r2SCAN+U gives Cr1 O6 Pa1 Ru1 (P3̄1c) a magnetic moment at the Cr site of 2.34 μ_B and a magnetic moment at the Ru site of -1.08 μ_B.